Computed values

RPBE//rev-vdW-DF2 gives the reaction Sc(N(CH3)2)3* → Sc(N(CH3)2)2* + N(CH3)2* on Al/Sc-terminated Al3Sc(111) precovered with 10.3 H per nm² (in-plane cell area 2.03 nm²) a transition-state energy referenced to the vapor-phase reactant of 0.88 eV and a ΔEa,app (covered − clean), with gas-phase reference states of 1.14 eV. r²SCAN+rVV10//rev-vdW-DF2 predicts that the reaction Mo((CH3)3CN)2Cl2* → Mo((CH3)3CN)2Cl* + Cl* on Mo(110) precovered with 14.3 Zn per nm² (in-plane cell area 1.75 nm²) (remark: the same calculation in rev-vdW-DF2 missed its lab check on clean surfaces' barriers) has a transition-state energy referenced to the vapor-phase reactant of -1.97 eV. rev-vdW-DF2 predicts that the reaction CH3CH(CH3)OH* → CH3CH(CH3)O* + H* on Ru(0001) precovered with 1.3 DMBD per nm² (1.59 nm² cell, dmbd: 2,3-dimethylbutadiene) (remark: this method missed its lab check on clean surfaces' barriers; any barrier to entering the layer is left out) has a transition-state energy referenced to the vapor-phase reactant of -0.25 eV. rev-vdW-DF2 predicts that the reaction CH3OH* → CH3O* + H* on Ir(111) precovered with 2.5 Me-amd per nm² (1.61 nm² cell, Me-amd: N,N'-dimethylacetamidinate) (remark: this method missed its lab check on clean surfaces' barriers; any barrier to entering the layer is left out) has a transition-state energy referenced to the vapor-phase reactant of -0.03 eV. RPBE//rev-vdW-DF2 predicts that adsorbed Al(C2H5)3 splitting into adsorbed Al(C2H5)2 and adsorbed C2H5 on the Al-terminated (100) facet of RuAl, precovered with 7.4 CO nm⁻² (in-plane cell area 1.07 nm²) (remark: the barrier may be too high, as the path starts above the reactants' lowest state; the surface itself rearranges; the layer rearranges into a higher form than its reference, and a lower one may exist; any barrier to entering the layer is left out; an earlier saddle may be higher) has a transition-state energy referenced to the vapor-phase reactant of 2.57 eV. r²SCAN+rVV10//rev-vdW-DF2 gives the splitting of surface-bound HCN into adsorbed CH and one nitrogen adatom on the silicon-terminated (10-12) face of NbSi2 precovered with 3.9 chlorine atoms per square nanometer (in-plane cell area 1.53 nm²) (remark: the same calculation in rev-vdW-DF2 missed its lab check on clean surfaces' barriers; the barrier may be far too high, as the path may not begin at the reactant's lowest pose; any barrier to entering the layer is left out) a transition-state energy referenced to the vapor-phase reactant of -1.00 eV. rev-vdW-DF2 gives the reaction CH3OH* → CH3O* + H* on Rh(211) precovered with 1.7 (MeCp) per nm² (1.78 nm² cell) (remark: this method missed its lab check on clean surfaces' barriers; the layer has a lower arrangement that the search missed; any barrier to entering the layer is left out) a transition-state energy referenced to the vapor-phase reactant of -0.24 eV. rev-vdW-DF2 gives the reaction SiH2I2* → SiH2I* + I* on Co/Si-terminated CoSi(100) precovered with 5.1 I per nm² (1.17 nm² cell) (remark: this method missed its lab check on clean surfaces' barriers; the layer rearranges into a higher form than its reference, and a lower one may exist; the search may have missed a lower arrangement of the layer; any barrier to entering the layer is left out; only an estimate, as no saddle converged) a transition-state energy referenced to the vapor-phase reactant of 0.83 eV. r²SCAN+rVV10//rev-vdW-DF2 gives the surface reaction SiH2I2* → SiHI2* + H* on silicon-terminated CoSi2(111) precovered with 3.4 acac/nm² (1.49 nm² cell, acac: acetylacetonate) (remark: the same calculation in rev-vdW-DF2 missed its lab check on clean surfaces' barriers; the layer has a lower arrangement that the search missed; the surface itself rearranges; counts from the reactant's rearranged layer; the top may be too high, as its layer is in a higher form than the reactant's) a transition-state energy referenced to the vapor-phase reactant of 1.87 eV. r²SCAN+rVV10//rev-vdW-DF2 predicts that the reaction SiH2I2* → SiHI2* + H* on Si-terminated Mo3Si(110) precovered with 17.0 O per nm² (1.35 nm² cell) (remark: the same calculation in rev-vdW-DF2 missed its lab check on clean surfaces' barriers; the layer has a lower arrangement that the search missed; the barrier may be too high, as the path starts above the reactants' lowest state; the saddle has no imaginary mode on a rigid slab; the surface itself rearranges; counts from the reactant's rearranged layer; the top may be too high, as its layer is in a higher form than the reactant's; the search may have missed a lower arrangement of the layer; may include a further rebuilding of the surface; any barrier to entering the layer is left out; the saddle is mainly another motion than the bond's breaking) has a transition-state energy referenced to the vapor-phase reactant of -0.29 eV.